Calculated properties

With DFT-PBEsol, we obtain for cubic Be3ZnSe4 (beryllium zinc selenide) in P-43m, #215 a mean electron effective mass of 0.41 m_e.
With AM05, we obtain for matlockite (PbFCl) a mean electron effective mass of 0.42 m_e.
Calculations on cubic BaTiO3 in Pm-3m, #221 with MS2 yield a mean electron effective mass of 0.62 m_e. Measurements on BaTiO3 (P4mm) find an electron mass of 6.5 m_e (n-type).
Calculations on monoclinic K2PbSnO3 (potassium lead tin oxide) in C2, #5 with LAK yield a mean electron effective mass of 0.49 m_e.
Calculations on WMoSe4 in P-3m1 (+0.5% biaxial strain in the (0001) plane) with PBE+D3(BJ) yield a mean electron effective mass of 0.54 m_e.
Calculations on Dion–Jacobson layered perovskite CsLaNb2O7 (-1% uniaxial deformation along [100]) with DFT-PBE yield a mean electron effective mass of 0.52 m_e.
Calculations on a sheet of BiSbTe3 with DFT-PBE yield a mean electron effective mass of 0.09 m_e.
With DFT (LDA), we obtain for monoclinic Pb3TeO6 in P2_1/m, #11 a mean electron effective mass of 1.00 m_e.
With DFT-PBEsol, we obtain for monoclinic SnGe2SiO8 in Pm, #6 a mean electron effective mass of 0.25 m_e.
Calculations on ilmenite-type MnNiO3 in R-3 with PW91 (remark: not the ground state) yield a mean electron effective mass of 2.26 m_e.
Calculations on orthorhombic YSc2In2N5 (yttrium scandium indium nitride) in Imm2, #44 ((001) biaxial strain, ε_∥ = +2%, ε_⊥ = 0) with DFT-r2SCAN yield a mean electron effective mass of 0.33 m_e.
With DFT-PBEsol, we obtain for tetragonal BaAg2O2 (barium silver oxide) in I4_1/amd, #141 (remark: doubtful: the differences between the cells may be largely numerical noise or rounding) a mean electron effective mass of 0.97 m_e.
With DFT-PBE, we obtain for NaPSSe in R3m a mean electron effective mass of 0.18 m_e.
Calculations on orthorhombic Al3PAs2 in Imm2, #44 with revPBE (remark: doubtful) yield a mean electron effective mass of 0.32 m_e.
With GLLB-SC, we obtain for trigonal Ga3AlP4 (gallium aluminum phosphide) in P3m1, #156 a mean electron effective mass of 0.31 m_e.
Calculations on a 2D sheet of HfSnSeS3 (in-plane uniaxial ε = -1.6%, ⊥ shortest lattice translation) with revPBE (remark: doubtful: the gap is so narrow that the bands may be inverted) yield a mean electron effective mass of 0.32 m_e.